Calculated properties

When RuO(Me-amd) on Ru(10-15) (Me-amd: N,N'-dimethylacetamidinate) is calculated with rev-vdW-DF2, the d(Ru–N) in the adsorbate is 2.03 Å and the d(Ru–O) in the adsorbate is 1.96 Å.